Calculated properties

crystal; system; functional; remark; surface-normal component of the infrared intensity per cell [km/mol]
α-cristobalite SiO2(101) slab bearing 4.9 single silanols (≡Si-OH) per square nanometer of surface; "band of the twist of CH2 bonded to C and N (mixed with the rock of CH3 bonded to C; wag of CH2 bonded to C and N; 6 modes per cell) at the reacting site after the step O-H* + Hf(NEt2)4 → O-Hf(NEt2)3* + HNEt2, supercell cross-section 1.6 nm²"; r2SCAN+rVV10; "not checked against measurements; the product may have lower forms"; 6.2